{"compound": "ordered AlP0.8Sb0.2", "space_group": "#160", "method": "WC", "density of states N(E) averaged over approximately E_F ± 0.2 eV [states/eV per atom]": 0.041}
{"compound": "Ni8Ga", "space_group": "#139", "method": "r²SCAN+SOC", "density of states N(E) averaged over approximately E_F ± 0.2 eV [states/eV per atom]": 1.023, "highest spin magnetic moment among all atomic sites [Bohr magnetons]": 0.569, "largest orbital moment magnitude on any atom [Bohr magnetons]": 0.036}
{"compound": "NiAs-type ScTe", "method": "vdW-DF3-opt1", "density of states N(E) averaged over approximately E_F ± 0.2 eV [states/eV per atom]": 0.822}
{"compound": "ordered Sb2Se0.5Te2.5", "space_group": "#44", "system": "at a pressure of 3 GPa", "method": "DFT (PBEsol)", "remark": "doubtful: it relaxed to a cell whose proportions differ from the given one's by over 8%", "density of states N(E) averaged over approximately E_F ± 0.2 eV [states/eV per atom]": 0.583}
{"compound": "CaBi2NbO6", "space_group": "#146", "method": "MVS", "density of states N(E) averaged over approximately E_F ± 0.2 eV [states/eV per atom]": 0.207}
{"compound": "V3Al", "space_group": "#194", "method": "hybrid DFT (HSE06)", "remark": "doubtful: the average over energy may be far from the value at the Fermi level itself, and can even change the other way", "density of states N(E) averaged over approximately E_F ± 0.2 eV [states/eV per atom]": 0.657}
{"compound": "ZnInSbSe", "space_group": "#160", "method": "rMS-RPBEl", "density of states N(E) averaged over approximately E_F ± 0.2 eV [states/eV per atom]": 0.037}
{"compound": "MoSiC2", "space_group": "P-4m2", "method": "DFT-LDA", "density of states N(E) averaged over approximately E_F ± 0.2 eV [states/eV per atom]": 0.675, "Fermi-surface average of v_F [10⁵ m/s]": 3.911}
{"compound": "Sc4GeTe3", "space_group": "#221", "system": "biaxial ε_∥ = +2%, (001) plane", "method": "DFT (r2SCAN)", "density of states N(E) averaged over approximately E_F ± 0.2 eV [states/eV per atom]": 0.488, "E_strained − E_unstrained [meV per atom]": 9.643, "mean in-plane stress σ_∥ (positive = tensile) [GPa]": 3.152}
{"compound": "HfCuIn", "space_group": "#189", "system": "biaxial ε_∥ = +1.5%, (0001) plane", "method": "r²SCAN-L", "density of states N(E) averaged over approximately E_F ± 0.2 eV [states/eV per atom]": 0.417, "E_strained − E_unstrained [meV per atom]": 3.967, "mean in-plane stress σ_∥ (positive = tensile) [GPa]": 2.300}
{"compound": "CrIrTe", "space_group": "#63", "system": "at a pressure of 6 GPa", "method": "optB88-vdW", "density of states N(E) averaged over approximately E_F ± 0.2 eV [states/eV per atom]": 0.412}
{"compound": "LiMgAg2Au3", "space_group": "#5", "method": "DFT (r2SCAN)", "density of states N(E) averaged over approximately E_F ± 0.2 eV [states/eV per atom]": 0.249, "G_Hill [GPa]": 23.90, "Young's modulus (Voigt–Reuss–Hill average) [GPa]": 65.52, "Voigt-Reuss-Hill Poisson ratio ν_VRH": 0.371, "aggregate compressional wave velocity V_P [km s⁻¹]": 3.283, "speed of sound (shear waves, polycrystal) [km s⁻¹]": 1.488}
{"compound": "ZrPt2S3Se3", "space_group": "#156", "method": "vdW-DF-C09", "density of states N(E) averaged over approximately E_F ± 0.2 eV [states/eV per atom]": 0.093}
{"compound": "SmMn2Sn2", "space_group": "I4/mmm", "method": "PBEsol+SOC", "remark": "not the ground state", "density of states N(E) averaged over approximately E_F ± 0.2 eV [states/eV per atom]": 2.776, "highest spin magnetic moment among all atomic sites [Bohr magnetons]": 5.375, "largest orbital moment magnitude on any atom [Bohr magnetons]": 2.036}
{"compound": "ZrTiSi", "space_group": "P4/nmm", "method": "DFT (r2SCAN)", "density of states N(E) averaged over approximately E_F ± 0.2 eV [states/eV per atom]": 0.739}
{"compound": "La2Ni4P3", "space_group": "#119", "method": "HISS+SOC", "density of states N(E) averaged over approximately E_F ± 0.2 eV [states/eV per atom]": 0.200}
{"compound": "YReNi4", "space_group": "#216", "method": "BEEF-vdW", "density of states N(E) averaged over approximately E_F ± 0.2 eV [states/eV per atom]": 1.015, "spin polarization P close to the Fermi level [%]": -39.21, "highest spin magnetic moment among all atomic sites [Bohr magnetons]": 1.704}
{"compound": "Fe5CoRh2", "space_group": "#139", "system": "-2.25% (001) biaxial strain, out-of-plane dimension fixed", "method": "DFT-LDA", "density of states N(E) averaged over approximately E_F ± 0.2 eV [states/eV per atom]": 1.070, "spin polarization P close to the Fermi level [%]": -35.71, "highest spin magnetic moment among all atomic sites [Bohr magnetons]": 2.669, "E_strained − E_unstrained [meV per atom]": 19.19, "mean in-plane stress σ_∥ (positive = tensile) [GPa]": -11.72}
{"compound": "ZrCuAl", "space_group": "#74", "method": "DFT (r2SCAN)", "remark": "doubtful: two programs disagree under PBEsol", "density of states N(E) averaged over approximately E_F ± 0.2 eV [states/eV per atom]": 0.519, "highest spin magnetic moment among all atomic sites [Bohr magnetons]": 0.719}
{"compound": "Ni2SnSb", "space_group": "#187", "system": "biaxial ε_∥ = +2.25%, (11-20) plane", "method": "DFT (r2SCAN)", "density of states N(E) averaged over approximately E_F ± 0.2 eV [states/eV per atom]": 0.499, "Fermi-surface average of v_F [10⁵ m/s]": 6.434, "E_strained − E_unstrained [meV per atom]": 9.097, "mean in-plane stress σ_∥ (positive = tensile) [GPa]": 3.717}
{"compound": "GeTa4C4Sn", "space_group": "#82", "method": "DFT (r2SCAN)", "density of states N(E) averaged over approximately E_F ± 0.2 eV [states/eV per atom]": 0.512}
{"compound": "Nb5VCoCu", "space_group": "Pmm2", "method": "DFT (PBEsol)", "density of states N(E) averaged over approximately E_F ± 0.2 eV [states/eV per atom]": 1.012}
{"compound": "TiCo4Pt", "space_group": "#216", "system": "biaxial ε_∥ = -1%, (111) plane", "method": "r²SCAN+rVV10", "remark": "doubtful", "density of states N(E) averaged over approximately E_F ± 0.2 eV [states/eV per atom]": 1.096, "spin polarization P close to the Fermi level [%]": -57.54, "highest spin magnetic moment among all atomic sites [Bohr magnetons]": 1.868, "orbital magnetic moment μ_L of the most magnetic species [Bohr magnetons]": 0.044, "E_strained − E_unstrained [meV per atom]": 2.667, "mean in-plane stress σ_∥ (positive = tensile) [GPa]": -3.611}
{"compound": "VSn2S2Se4", "space_group": "#12", "method": "r²SCAN+rVV10", "density of states N(E) averaged over approximately E_F ± 0.2 eV [states/eV per atom]": 0.310, "spin polarization P close to the Fermi level [%]": 86.70, "highest spin magnetic moment among all atomic sites [Bohr magnetons]": 1.323}